Simulation summary

[PET-OMat-S (machine-learned potential)] Sc2Se (Pnma), (100) surface, 3.6 Å film: surface energy = 0.83 J/m2
[MS0] (100) tetragonal ZrCoGe surface (P4/nmm), 7.6 Å film (remark: doubtful: it includes the strain energy of another functional's geometry): surface energy = 2.22 J/m2
[DFT-LDA] (110) tetragonal Ag4CuIn surface (P4/mmm), 8.4 Å film (remark: doubtful: it includes the strain energy of another functional's geometry): surface energy = 1.15 J/m2
[PET-OMat-S (machine-learned potential)] (100) tetragonal SrTe3 surface (P-421m), 3.9 Å film: surface energy = 0.25 J/m2
[PET-OMat-S (machine-learned potential)] (001) orthorhombic MgPd2 surface (Pnma), 16.2 Å film: surface energy = 1.28 J/m2
[MACE-MPA-0 (machine-learned potential)] (010) monoclinic PbSn5Se6 surface (C2/m), 6.3 Å film: surface energy = 0.43 J/m2
[DFT-LDA] (001) beta-FeB surface, 4.0 Å film (remark: doubtful: it includes the strain energy of another functional's geometry): surface energy = 3.79 J/m2
[DFT (PBEsol)] KOsF6 (R-3), (11-20) surface, 11.3 Å film: surface energy = 0.06 J/m2
[HSE06 hybrid DFT] (11-20) rhombohedral TaNb2C2 surface (R-3m), 4.7 Å film (remark: doubtful: it includes the strain energy of another functional's geometry): surface energy = 3.43 J/m2
[AM05] (110) tetragonal TiPtAu surface (P4/nmm), 9.5 Å film (remark: doubtful: it includes the strain energy of another functional's geometry): surface energy = 1.76 J/m2
[BEEF-vdW] (110) tetragonal Ti2NiAu surface (P4mm), 11.1 Å film (remark: doubtful: it includes the strain energy of another functional's geometry): surface energy = 1.61 J/m2
[HSE06 hybrid DFT] (110) tetragonal Ti4Ga5Sn surface (P4/m), 13.4 Å film (remark: doubtful: it includes the strain energy of another functional's geometry): surface energy = 2.02 J/m2
[r2SCAN meta-GGA] CaHgO2 (R-3m), (11-20) surface, 7.1 Å film: surface energy = 0.66 J/m2
[DFT (PBEsol)] (11-20) rhombohedral PtBi2Se surface (R-3m), 5.9 Å film: surface energy = 0.65 J/m2
[vdW-DF-C09] (11-20) hexagonal Mg2PdAl surface (P63/mmc), 10.9 Å film (remark: doubtful: it includes the strain energy of another functional's geometry): surface energy = 1.39 J/m2
[DFT (PBEsol)] (100) orthorhombic Ba2Au2Sn surface (Immm), 9.5 Å film: surface energy = 0.63 J/m2
[r2SCAN meta-GGA] (10-10) trigonal Ti3MoAl2 surface (P-3m1), 15.4 Å film: surface energy = 2.42 J/m2
[BEEF-vdW] (010) orthorhombic Ca2CdSb2 surface (Cmc21), 8.6 Å film (remark: doubtful: it includes the strain energy of another functional's geometry): surface energy = 0.59 J/m2
[r2SCAN meta-GGA] (100) tetragonal CaCoNiGe2 surface (I-4m2), 4.0 Å film: surface energy = 1.34 J/m2
[SG4] (100) orthorhombic YCoGe2 surface (Cmcm), 8.2 Å film (remark: doubtful: it includes the strain energy of another functional's geometry): surface energy = 1.57 J/m2
[r2SCAN meta-GGA] TiNbMo4Ru2 (R-3m), (10-10) surface, 6.4 Å film: surface energy = 2.72 J/m2
[DFT (PBEsol)] (11-20) trigonal HfTiNbN3 surface (P3m1), 7.7 Å film: surface energy = 2.80 J/m2
[SCAN] (110) tetragonal Al2GeTe surface (I-42d), 19.0 Å film (remark: doubtful: it includes the strain energy of another functional's geometry): surface energy = 0.72 J/m2
[r2SCAN+D3(BJ)+SOC] (10-10) rhombohedral Ca4RhAu3 surface (R-3m), 7.2 Å film (remark: doubtful: it includes the strain energy of another functional's geometry): surface energy = 1.06 J/m2
[r2SCAN+D3(BJ)] (100) orthorhombic ZnVO3 surface (Pnma), 10.2 Å film: surface energy = 1.17 J/m2
[optB88-vdW] (110) tetragonal Ti2NbRh3 surface (P4/mmm), 8.2 Å film (remark: doubtful: it includes the strain energy of another functional's geometry): surface energy = 2.11 J/m2
[DFT (PBEsol)] (100) orthorhombic GaAlNAs surface (Pmn21), 8.7 Å film: surface energy = 0.71 J/m2
[SevenNet-0 (machine-learned potential)] (100) orthorhombic BaSr2RhO5 surface (Immm), 7.6 Å film: surface energy = 0.70 J/m2
[HISS] (311) fcc Ag surface, 12.2 Å film (remark: doubtful: it includes the strain energy of another functional's geometry): surface energy = 0.90 J/m2; vs measured: Ag (Fm-3m): mean surface energy 1.14 J/m² (crystal-vapour)
[optB88-vdW] (100) tetragonal Nb2MoGa2 surface (P4/mbm), 6.7 Å film (remark: doubtful: it includes the strain energy of another functional's geometry): surface energy = 2.35 J/m2
[DFT (PBEsol)] (11-20) rhombohedral LuTlPo2 surface (R-3m), 8.8 Å film: surface energy = 0.43 J/m2
[HSE06 hybrid DFT] (100) tetragonal HfCoPt2 surface (I4/mmm), 3.9 Å film (remark: doubtful: it includes the strain energy of another functional's geometry): surface energy = 2.42 J/m2